PBEsol ΔSCF on r²SCAN+rVV10 geometries run on bare RuAl(110), surface Ru atom (bonded to 6 Al and 4 Ru, and to Ti and I of the adsorbate; 0.1 Å above the adsorbate-free surface's top heavy atom; one of 2 alike) beside reacted TiI4 (split into I3Ti (on Al and Ru) and I (on Al and Ru)), coverage 1.00 per nm² (remark: its lab check passed, but had no case like this; other products may be lower) finished: core-level Ru 3d5/2 binding-energy shift (relative to the substrate's own line) = 0.45 eV
r²SCAN+rVV10//rev-vdW-DF2 run on the reaction CH2C(NH)NH2* → CH2C(N)NH2* + H* on Ni/Si-terminated NiSi(111) (remark: the same calculation in rev-vdW-DF2 missed its lab check) finished: activation barrier from the adsorbed reactant = 1.21 eV
LAK ΔSCF on r²SCAN geometries run on monoclinic HfO2(010) between W(110) electrodes, W atom (bonded to 10 W at 2.56 to 3.27 Å; in the electrode's outer plane) in a stack (remark: atoms' shifts narrowly missed their lab check; one small model of the interface) finished: core-level W 4f7/2 binding energy (from the Fermi level, calibrated to one measured line) = 30.75 eV, core-level W 4f binding-energy shift (relative to the mean line inside the electrode) = -0.33 eV
transition-state theory on rev-vdW-DF2//r²SCAN+rVV10 (no better than guessing on published processes) run on bare TiN(100) surface relative to an amorphous Si3N4 surface with NH2 and NH densities of 4.3 and 4.3 nm⁻², initial uptake of RuO4 after the inhibitor CF3COOH (100 Pa; a full layer wherever it stays), precursor at 10 Pa (remark: this method missed its lab check on sticking probabilities; first steps on ideal surfaces, not a film's selectivity; one patch of a glass that a learned potential made; the limits are for a further step that takes 1 s or no time; the slab has a lower form; this approach missed its lab check on selectivity; uptake on Si3N4 is rough; uptake on TiN(100) is rough) finished: lower limit of log10 of the uptake rate on TiN(100) over that on Si3N4 (350 °C) = 4.5, upper limit of log10 of the uptake rate on TiN(100) over that on Si3N4 (350 °C) = 6.3
rev-vdW-DF2 run on an adlayer of atomic N on Si-terminated C54-TiSi2(111), 1.36 nm² cell (remark: the surface itself rearranges; lies above a mixture of thinner and denser layers in rev-vdW-DF2) finished: work function (15.4 per nm²) = 5.12 eV, mean Bader charge per adsorbate (15.4 per nm²) = -2.03 e
HSE06+rVV10 on r²SCAN+rVV10 geometries run on Ru/1T-HfS2 monolayer with one upper-face S monovacancy (one Ru atom, no substrate) (remark: the same calculation in r2SCAN+rVV10 missed its lab check; may not be converged) finished: binding energy (at its deepest site, against the free atom, positive if bound) = 5.29 eV, energy relative to the free atom (at the transition state for passing through) = -3.14 eV, energy relative to an adatom on the pristine sheet (at its deepest site) = -1.02 eV, energy relative to an adatom on the pristine sheet (at the transition state for passing through) = 1.12 eV
PBEsol ΔSCF on r²SCAN+rVV10 geometries run on SiO2(101) (α-cristobalite, single SiOH: 4.9 nm⁻²), Si atom (in SiH2; bonded to 2 H, and to O of the surface) of the adsorbed product of the step O-SiH2(NEt2)* + H → O-SiH2* + HNEt2 (earlier: SiH2(NEt2)2 binds at O-H and loses NEt2 as HNEt2), coverage 0.61 per nm² (remark: not checked against measurements; the product may have lower forms) finished: core-level Si 2p3/2 binding-energy shift (relative to Si bonded to 2 H and 2 N in gaseous SiH2(NEt2)2) = 1.46 eV
PBEsol with a finer k-mesh on r²SCAN+rVV10 geometries run on a shorted capacitor of polar (Pca21) Hf0.5Zr0.5O2 (111) between Ru(0001) electrodes, 8 cation planes thick, ordered alloy, hcp Ru strained to fit the film, abrupt single-domain model, polarization counted from cubic fluorite (remark: the same calculation in HSE06 missed its lab check) finished: electron barrier (interface that the polarization points away from) = 1.56 eV, electron barrier (interface that the polarization points toward) = 1.76 eV, hole barrier (interface that the polarization points away from) = 2.46 eV, hole barrier (interface that the polarization points toward) = 2.26 eV